First-principles data

## AcIF2 (P-3m1)
r2SCAN+rVV10 results
electrons per atom (filled shells, F 2p): 5.4
band centre from the valence band top (filled shells, F 2p): -4.89 eV

## Ti-Ag-Au compound Ti2AgAu (Pmma, no. 51)
r2SCAN results
field gradient Vzz (Ag): -6.87 ×10²¹ V/m²
field gradient's asymmetry (Ag): 0.37

## CaMnPd6 (P4/mmm)
r2SCAN results
resistivity times mean free path along worst axis: 23.3 ×10⁻¹⁶ Ω m²

## La4Ru3C5 (C2/m)
r2SCAN results
reflectance (450 nm): 44 %
reflectance (550 nm): 44 %
reflectance (633 nm): 48 %
reflectance (650 nm): 48 %

## Sc-Hf compound ScHf3 (P6_3/mmc, no. 194)
r2SCAN results
shear modulus: 60.8 GPa
Young's modulus: 150 GPa
Poisson ratio: 0.24
density: 10.6 g/cm³
hydrostatic bulk modulus: 95.3 GPa
universal anisotropy index: 0.00

## Mg-Hf-Pt compound Mg3HfPt2 (Pmc2_1, no. 26)
r2SCAN results
resistivity times mean free path along worst axis: 30.7 ×10⁻¹⁶ Ω m²

## Ta7Nb2 (P-3m1)
r2SCAN results
unscreened plasma energy of free electrons: 7.30 eV
lowest plasmon: 21.84 eV
plasmonic quality −ε1/ε2 at 633 nm: 0.48
sunlight absorbed by an opaque piece: 31 %
daylight through a 10 nm film: 41 %
width of hyperbolic range: 0.00 eV

## colquiriite-type LiSrAlF6
r2SCAN results
energy above hull: 0.0 meV/atom
cohesive energy: 5.23 eV/atom
density: 3.43 g/cm³
experimental value: density = 3.45 g/cm³ (trigonal, 300 K)